Compound; Symmetry; Method; Intrinsic conductivity per unit relaxation time (σ/τ) along the best-conducting principal axis at T = 900 K [×10¹⁸ per Ω m s]; Undoped conductivity-to-relaxation-time ratio in the second most conductive principal direction at 900 K [×10¹⁸ per Ω m s]; Undoped electrical conductivity normalised by relaxation time τ (third principal axis, 900 K) [×10¹⁸ per Ω m s]
CdBeTe2; Cm; r2SCAN with spin–orbit coupling; 4.8e-05; 4.4e-05; 1.2e-05